- otherwise clean Si(001)-2×1, strained by −1.5% in its plane, reaction BH2* → BH* + H* (decomposition of an adsorbed fragment; the group's H moves to a surface Si atom that is three or more bonds from its site, and its B atom bonds to a surface Si atom that is two bonds from its site) at the two atoms of one dimer (Si-BH2 and Si-H), 2.29 nm² cell: r2SCAN+rVV10 (remark: the surface rearranged as it relaxed) d(H–Si) at the TS (bond formed) 1.66 Å, d(B–Si) at the TS (bond formed) 3.60 Å, transition-state interatomic distance of the B–H bond broken in the reaction 1.91 Å, lower bound on the imaginary frequency of the transition state 761 cm^-1
- Si(001)-(2×1), bare except at the reaction site, reaction SiH2* → SiH* + H* (decomposition of an adsorbed fragment; the group's H moves to a surface Si atom that is two bonds from its site) bridging the two atoms of one dimer (Si and Ge), 2.36 nm² simulation cell: r2SCAN+rVV10 d(H–Si) at the TS (bond formed) 1.68 Å, transition-state interatomic distance of the Si–H bond broken in the reaction 2.00 Å, lower bound on the imaginary frequency of the transition state 838 cm^-1